compound & symmetry & system & theory & remark & result & experimental value \\
\hline
CrVO4 & Imma & - & r2SCAN+U & - & magnetic moment 0.00 μB/atom & - \\
La3GaSe6 & Cmc21 & (021) surface & r2SCAN+rVV10 & - & surface energy 0.60 J/m2 & - \\
MgZrF6 & R-3 & - & r2SCAN & - & density 3.12 g/cm³; energy above competing phases -3 meV/atom; cohesive energy 5.55 eV/atom & - \\
Pt14Te25 & P3 & - & r2SCAN+rVV10 & - & bulk modulus 67 GPa & - \\
(110)-oriented Nb4Pt4In3Ga surface & I-42m & - & r2SCAN+rVV10 & - & surface energy 2.36 J/m2 & - \\
InAlSiS4 & I222 & - & r2SCAN & - & magnetic moment 0.00 μB/atom & - \\
CsPd2Rh2O8 & Cmcm & (001) surface & r2SCAN & - & work function 3.37 eV & - \\
V3Mn5Si16 & Fmmm & - & r2SCAN & - & volume 11.8 Å³/atom & - \\
NaLi2Mg6Ga3Te12 & I-42m & - & r2SCAN+rVV10 & - & volume 32.3 Å³/atom & - \\
naquite (FeSi) & - & - & r2SCAN & the magnetic order is undecided & magnetic moment 0.00 μB/atom & FeSi (phase not stated): saturation moment per atom 0.1 μB (5 K, disordered alloy, per Fe atom, magnetisation measurements) \\
Na2Ti3O7 & P21/m & (100) surface, on: anion & r2SCAN & - & adsorption energy of H on an anion 0.61 eV & - \\
(001)-oriented CoGaAl2 surface & P4_2/mnm & spin polarisation off & r2SCAN+rVV10 & - & surface energy 1.78 J/m2 & - \\